Simulation summary

monoclinic MgPd₂Cu₂ (space group C2/m) by r²SCAN -> mean interband ε2 from 800 to 2500 nm 20
monoclinic SrBiAuSe₃ (space group P2₁/m) by r2SCAN+rVV10 -> mean interband ε2 from 800 to 2500 nm 5.6
tetragonal YCo₄Sn₂Ge₄ (space group I4̄2m) by r²SCAN -> mean interband ε2 from 800 to 2500 nm 15
hexagonal Zr₆CoBi₂ (space group P6̄2m) by r²SCAN -> mean interband ε2 from 800 to 2500 nm 33
orthorhombic HfRhAl (space group Pnma) by r²SCAN -> mean interband ε2 from 800 to 2500 nm 31
tetragonal Mg₃Pt₁₂Si (space group P4/mmm) by r²SCAN -> mean interband ε2 from 800 to 2500 nm 39
Y2GaAlC (space group P4/mmm) by r²SCAN -> mean interband ε2 from 800 to 2500 nm 25
rhombohedral Sc₃ZrNi₄ (space group R3̄m) by r²SCAN -> mean interband ε2 from 800 to 2500 nm 16